Computed values

r2SCAN+rVV10 predicts that orthorhombic strontium iodide [Pbca, no. 61] has a formation energy of -1.9 eV/atom. In the lab, it shows a formation enthalpy of -558.1 kJ/mol (298 K). r²SCAN predicts that orthorhombic Hf<sub>2</sub>Ga<sub>2</sub>N [Pmmn, no. 59] has a formation energy of -0.8 eV/atom. r²SCAN gives orthorhombic Cu<sub>2</sub>NiIn [Pnma, no. 62] a formation energy of -0.1 eV/atom. r²SCAN predicts that orthorhombic CdTeO<sub>2</sub>F<sub>2</sub> [Cmcm, no. 63] has a formation energy of -1.7 eV/atom. vdW-DF3-opt2 predicts that rhombohedral Bi<sub>2</sub>PdB<sub>8</sub>N<sub>8</sub> [R-3m, no. 166] has a formation energy of -1.1 eV/atom. r²SCAN predicts that orthorhombic MoNiIrSi<sub>2</sub> [Pmc2<sub>1</sub>, no. 26] has a formation energy of -0.4 eV/atom. r2SCAN+U gives orthorhombic SrTiO<sub>2</sub> [Pmma, no. 51] a formation energy of -2.8 eV/atom. r2SCAN+rVV10 predicts that hexagonal RuSbTe<sub>4</sub> [P6<sub>3</sub>/mmc, no. 194] has a formation energy of 0.0 eV/atom. r²SCAN gives rhombohedral Ni<sub>2</sub>CuC<sub>2</sub> [R-3m, no. 166] a formation energy of 0.1 eV/atom. r²SCAN predicts that triclinic Ta<sub>3</sub>Fe<sub>2</sub>Si [P-1, no. 2] has a formation energy of -0.3 eV/atom. r2SCAN+rVV10 predicts that triclinic Ge<sub>5</sub>C<sub>2</sub>F<sub>2</sub> [P1, no. 1] has a formation energy of -0.7 eV/atom. r²SCAN predicts that LaNbO3 [Pnma] has a formation energy of -3.1 eV/atom. r2SCAN+U predicts that Sr3NiO5 [C2/m] has a formation energy of -2.4 eV/atom. r²SCAN predicts that monoclinic Pd<sub>2</sub>HfO<sub>5</sub> [Pm, no. 6] has a formation energy of -1.7 eV/atom. r²SCAN predicts that monoclinic Ca<sub>3</sub>RuO<sub>5</sub> [P2<sub>1</sub>/c, no. 14] has a formation energy of -2.6 eV/atom. r²SCAN gives monoclinic Sr<sub>2</sub>In<sub>3</sub>N<sub>2</sub> [P2<sub>1</sub>/m, no. 11] a formation energy of -0.5 eV/atom. r²SCAN gives orthorhombic Mo<sub>7</sub>B<sub>2</sub> [Cmmm, no. 65] a formation energy of -0.2 eV/atom. r2SCAN+U+rVV10 predicts that trigonal NiFe<sub>2</sub>Cl<sub>6</sub> [P-3m1, no. 164] has a formation energy of -1.2 eV/atom. r²SCAN predicts that orthorhombic Co<sub>3</sub>SnSi [Amm2, no. 38] has a formation energy of 0.0 eV/atom. r2SCAN+rVV10 predicts that orthorhombic (BF<sub>3</sub>)(PF<sub>3</sub>) [Pna2<sub>1</sub>, no. 33] has a formation energy of -2.8 eV/atom. r²SCAN gives rhombohedral InSnO<sub>3</sub> [R-3, no. 148] a formation energy of -1.5 eV/atom. r2SCAN+U predicts that trigonal bismuth uranate [P-3m1, no. 164] has a formation energy of -2.2 eV/atom. r²SCAN predicts that tetragonal Ti<sub>5</sub>FePd<sub>14</sub> [P4/m, no. 83] has a formation energy of -0.6 eV/atom. r2SCAN+rVV10 gives monoclinic MnTiTe<sub>2</sub> [Pc, no. 7] a formation energy of -0.5 eV/atom.